compound & symmetry & theory & volume [Å3/atom] \\
\hline
triclinic Sc$_{22}$CsC$_{17}$ & P$\bar{1}$ & r2SCAN & 15.7 \\
RuIrSiP & Pmn21 & r2SCAN & 13.8 \\
rhombohedral Cs1 In13 Ni15 Rb1 Sb4 & R3m & r²SCAN+rVV10 & 19.3 \\
hexagonal Hf$_2$CaN$_3$ & P6$_3$/mmc & r²SCAN+rVV10 & 12.5 \\
cubic AlBe$_2$Rh & Fm$\bar{3}$m & r2SCAN & 10.9 \\
LaIrGa2 & Cmcm & r2SCAN & 20.4 \\
Ta3InB3 & Cmcm & r2SCAN & 13.3 \\
triclinic Sc$_{12}$Sr$_5$TeSe$_{24}$ & P1 & HSEsol & 26.7 \\